Calculations on a neutral nitrogen interstitial (N_i) in ordered Ge0.5Si2.5N4 (R-3m) (supercell of 28 atoms) with r²SCAN yield a total spin moment per cell of 1 μB and a maximum local spin moment of 0.320 μB.
With r²SCAN, we obtain for oxygen-site nitrogen (N_O) in O2 Ti1 (P3121) (1 out of 18) a total spin moment per cell of 1 μB and a maximum local spin moment of 0.610 μB.